USi$_{3}$ [Pm$\bar{3}$m, #221], Sr at the U position (SrU), substitution level 1/8 by MACE-MPA-0 (machine-learned potential) -> substitution energy 3.69 eV